Task: estimate the r2SCAN+rVV10 result for WOCl4 adsorbed on Si(100)-(2×1), with one OH and one H on each dimer, and every OH on the same side of the row (coverage 0.85 per nm², intact) (remark: not checked against measurements; the gap nearly closes, so it's sensitive to the cell and method).
Answer: E_ads (negative for stable adsorption) -1.23 eV

Task: estimate the RPBE-D3//r2SCAN+rVV10 result for Zn(acac)2 adsorbed on α-cristobalite SiO2(101) with 4.9 single silanols per nm² (molecularly adsorbed at 0.61 per nm²) (remark: the same calculation in r2SCAN+rVV10 missed its lab check).
Answer: E_ads (negative for stable adsorption) -1.20 eV

Q: What does r2SCAN+rVV10 give for NH3/a-HfO2, clean amorphous surface (molecularly adsorbed at 0.84 per nm²) (remark: not checked against measurements; one small patch, and a learned potential made the glass)?
A: The E_ads (negative for stable adsorption) is -1.87 eV.

Q: What does rev-vdW-DF2//r2SCAN+rVV10 give for [Al(NMe2)3]2 adsorbed on hydroxylated α-Al2O3(0001), with 15.3 bridging OH per nm² (molecularly adsorbed at 0.73 per nm²) (remark: not checked against measurements)?
A: The E_ads (negative for stable adsorption) is -0.85 eV.